Computed values

formula & symmetry & case & functional & remark & result \\
\hline
single Cu atom on unsupported 1H-phase WS₂ monolayer with a pore left by removing one W and its full shell of six S & - & - & RPBE on r2SCAN+rVV10 geometries & the same calculation in r2SCAN+rVV10 missed its lab check; the empty opening is metastable & adsorption energy at the most stable site, relative to the isolated atom (positive = bound) 4.52 eV; relative energy of the deepest site (zero: adatom on pristine sheet) -3.98 eV \\
one Ru atom on a freestanding ML h-BN membrane with a tetra-vacancy (N site and its three nearest-neighbour sites empty) & - & - & rev-vdW-DF2 on r2SCAN+rVV10 geometries & the same calculation in r2SCAN+rVV10 missed its lab check & adsorption energy at the most stable site, relative to the isolated atom (positive = bound) 7.83 eV; relative energy of the deepest site (zero: adatom on pristine sheet) -6.68 eV \\
Al & Fm3̄m & Si on one Al site paired with F displaced from the center of a second, vacant Al site, cell with 108 lattice sites, actual separation 3.23 Å, nominal site separation 2.82 Å, 1 bridging host atom, F 3-fold coordinated to Al & r²SCAN & this method missed its lab check on indium's pairs in Cu and Ag; may include binding to the vacancy beside F & binding energy Eb (positive values indicate an attractive interaction) 0.112 eV \\
one titanium atom on free-standing graphene with a double vacancy whose 4 edge atoms are replaced by nitrogen & - & - & r2SCAN+rVV10 & this method missed its lab check & adsorption energy at the most stable site, relative to the isolated atom (positive = bound) 8.24 eV; transition-state energy for penetration relative to the free atom -7.89 eV; ΔE at the most stable site vs. bulk Ti -3.37 eV; ETS for penetration vs. bulk Ti -3.02 eV; relative energy of the deepest site (zero: adatom on pristine sheet) -6.74 eV; ΔETS for passing through the sheet (ref. adatom on pristine sheet) -6.39 eV \\
isolated Zn atom on free-standing monolayer 1H-MoS₂ containing a tilt grain boundary of misorientation angle 21.8° made of 5- and 7-membered rings with Mo-Mo homoelemental bonds & - & - & rev-vdW-DF2 on r2SCAN+rVV10 geometries & the same calculation in r2SCAN+rVV10 missed its lab check & adsorption energy at the most stable site, relative to the isolated atom (positive = bound) 0.88 eV; transition-state energy for penetration relative to the free atom -0.10 eV; relative energy of the deepest site (zero: adatom on pristine sheet) -0.73 eV; ΔETS for passing through the sheet (ref. adatom on pristine sheet) 0.05 eV \\
one Cs atom on free-standing pristine monolayer 1H-MoTe2 & - & - & r2SCAN+rVV10 & this method missed its lab check & adsorption energy at the most stable site, relative to the isolated atom (positive = bound) 1.76 eV; transition-state energy for penetration relative to the free atom 5.64 eV; ΔE at the most stable site vs. bulk Cs -0.98 eV; ETS for penetration vs. bulk Cs 6.42 eV \\
Sr single atom + V_S(top) + V_S(bottom), nearest pair, in free-standing 1T-SnS₂ monolayer & - & - & HSE06+rVV10 on r2SCAN+rVV10 geometries & the same calculation in r2SCAN+rVV10 missed its lab check & adsorption energy at the most stable site, relative to the isolated atom (positive = bound) 5.01 eV; relative energy of the deepest site (zero: adatom on pristine sheet) -1.25 eV \\
one Sc atom on free-standing pristine monolayer 1T-PtS2 & - & - & r2SCAN+rVV10 & this method missed its lab check & adsorption energy at the most stable site, relative to the isolated atom (positive = bound) 6.11 eV; transition-state energy for penetration relative to the free atom -3.91 eV; ΔE at the most stable site vs. bulk Sc -1.92 eV; ETS for penetration vs. bulk Sc 0.29 eV \\
one Hf atom on free-standing monolayer h-BN with a single N vacancy & - & - & r2SCAN+rVV10 & this method missed its lab check; a lower state that displaces an atom of the sheet isn't counted & adsorption energy at the most stable site, relative to the isolated atom (positive = bound) 3.82 eV; ΔE at the most stable site vs. bulk Hf 2.87 eV; relative energy of the deepest site (zero: adatom on pristine sheet) -2.96 eV \\
free-standing h-BN monolayer with one six-membered ring removed, plus one Ni adatom & - & - & RPBE on r2SCAN+rVV10 geometries & the same calculation in r2SCAN+rVV10 missed its lab check & adsorption energy at the most stable site, relative to the isolated atom (positive = bound) 4.75 eV; relative energy of the deepest site (zero: adatom on pristine sheet) -4.32 eV \\
Co adatom on free-standing 1H-WS₂ monolayer with a WS_3 vacancy cut from the upper face, one W removed with three of its S neighbours & - & - & RPBE on r2SCAN+rVV10 geometries & the same calculation in r2SCAN+rVV10 missed its lab check & adsorption energy at the most stable site, relative to the isolated atom (positive = bound) 4.83 eV; transition-state energy for penetration relative to the free atom -4.88 eV; relative energy of the deepest site (zero: adatom on pristine sheet) -3.13 eV; ΔETS for passing through the sheet (ref. adatom on pristine sheet) -3.17 eV \\
single lead adatom on suspended monolayer MoS₂ (1H polytype) without defects & - & - & RPBE on r2SCAN+rVV10 geometries & the same calculation in r2SCAN+rVV10 missed its lab check & adsorption energy at the most stable site, relative to the isolated atom (positive = bound) 0.59 eV; transition-state energy for penetration relative to the free atom 6.82 eV \\
Cu & Fm-3m & Mn-C pair (Mn on Cu's site and interstitial C), 108-site supercell, 1.86 Å apart, sharing 4 host neighbours, C beside 5 Cu & r²SCAN & not checked against measurements & binding energy Eb (positive values indicate an attractive interaction) 0.386 eV \\
single Ga atom on free-standing ML 1H-NbS₂ with one empty S column & - & - & RPBE on rev-vdW-DF2 geometries & the same calculation in r2SCAN+rVV10 missed its lab check & adsorption energy at the most stable site, relative to the isolated atom (positive = bound) 2.48 eV; transition-state energy for penetration relative to the free atom -0.95 eV; relative energy of the deepest site (zero: adatom on pristine sheet) 0.37 eV; ΔETS for passing through the sheet (ref. adatom on pristine sheet) 1.90 eV \\
Ru/1T-SnS₂ monolayer with one upper-face S monovacancy (one Ru atom, no substrate) & - & - & r2SCAN+rVV10 & this method missed its lab check & adsorption energy at the most stable site, relative to the isolated atom (positive = bound) 6.75 eV; transition-state energy for penetration relative to the free atom -3.71 eV; ΔE at the most stable site vs. bulk Ru -0.07 eV; ETS for penetration vs. bulk Ru 2.96 eV; relative energy of the deepest site (zero: adatom on pristine sheet) -2.03 eV; ΔETS for passing through the sheet (ref. adatom on pristine sheet) 1.01 eV \\
isolated Al atom on a suspended pristine 1T-ZrS₂ monolayer & - & - & RPBE on r2SCAN+rVV10 geometries & the same calculation in r2SCAN+rVV10 missed its lab check; may not be converged & adsorption energy at the most stable site, relative to the isolated atom (positive = bound) 2.09 eV; transition-state energy for penetration relative to the free atom 0.35 eV \\